Simulation summary

La3PdGa5O14 in P321, holes
functional: r2SCAN+SOC
remark: The holes are so heavy that they may hop rather than move in bands, which the calculation assumes
Seebeck coefficient α for a doping density of 1e+18/cm³ at 900 K: 834 uV/K
Seebeck coefficient α for a doping density of 1e+19/cm³ at 900 K: 636 uV/K
Seebeck coefficient α for a doping density of 1e+20/cm³ at 900 K: 437 uV/K
Seebeck coefficient α for a doping density of 1e+21/cm³ at 900 K: 237 uV/K

CsH₂PO₂ (cesium hypophosphite) in Pnma, orthorhombic, hole-type charge carriers
functional: HSE06+SOC
remark: The holes are so heavy that they may hop rather than move in bands, which the calculation assumes
Seebeck coefficient α for a doping density of 1e+18/cm³ at 900 K: 822 uV/K
Seebeck coefficient α for a doping density of 1e+19/cm³ at 900 K: 624 uV/K
Seebeck coefficient α for a doping density of 1e+20/cm³ at 900 K: 425 uV/K
Seebeck coefficient α for a doping density of 1e+21/cm³ at 900 K: 225 uV/K

fluorite CdF2 in Fm-3m, electrons
functional: r2SCAN+SOC
Seebeck coefficient α for a doping density of 1e+18/cm³ at 900 K: -521 uV/K
Seebeck coefficient α for a doping density of 1e+19/cm³ at 900 K: -324 uV/K
Seebeck coefficient α for a doping density of 1e+20/cm³ at 900 K: -145 uV/K

GaTaO₄ (gallium tantalate) in C2/m, monoclinic, hole-type charge carriers
functional: HSE06+SOC
Seebeck coefficient α for a doping density of 1e+18/cm³ at 900 K: 844 uV/K
Seebeck coefficient α for a doping density of 1e+19/cm³ at 900 K: 646 uV/K
Seebeck coefficient α for a doping density of 1e+20/cm³ at 900 K: 448 uV/K
Seebeck coefficient α for a doping density of 1e+21/cm³ at 900 K: 250 uV/K

In₂Ba₃O₅F₂ in I4/mmm, tetragonal, hole-type charge carriers
functional: HSE06+SOC
Seebeck coefficient α for a doping density of 1e+18/cm³ at 900 K: 658 uV/K
Seebeck coefficient α for a doping density of 1e+19/cm³ at 900 K: 459 uV/K
Seebeck coefficient α for a doping density of 1e+20/cm³ at 900 K: 261 uV/K
Seebeck coefficient α for a doping density of 1e+21/cm³ at 900 K: 78 uV/K

GeOSe in P2₁/c, monoclinic, hole-type charge carriers
functional: HSE06+SOC
Seebeck coefficient α for a doping density of 1e+18/cm³ at 900 K: 770 uV/K
Seebeck coefficient α for a doping density of 1e+19/cm³ at 900 K: 572 uV/K
Seebeck coefficient α for a doping density of 1e+20/cm³ at 900 K: 374 uV/K
Seebeck coefficient α for a doping density of 1e+21/cm³ at 900 K: 181 uV/K

Mg₂PO₄Cl in Pna2₁, orthorhombic, n-type carriers
functional: r2SCAN+SOC
Seebeck coefficient α for a doping density of 1e+18/cm³ at 900 K: -529 uV/K
Seebeck coefficient α for a doping density of 1e+19/cm³ at 900 K: -333 uV/K
Seebeck coefficient α for a doping density of 1e+20/cm³ at 900 K: -152 uV/K

Al₂Ge₂O₇ in C2/c, monoclinic, hole-type charge carriers
functional: r2SCAN+SOC
remark: The holes are so heavy that they may hop rather than move in bands, which the calculation assumes
Seebeck coefficient α for a doping density of 1e+18/cm³ at 900 K: 846 uV/K
Seebeck coefficient α for a doping density of 1e+19/cm³ at 900 K: 648 uV/K
Seebeck coefficient α for a doping density of 1e+20/cm³ at 900 K: 449 uV/K
Seebeck coefficient α for a doping density of 1e+21/cm³ at 900 K: 253 uV/K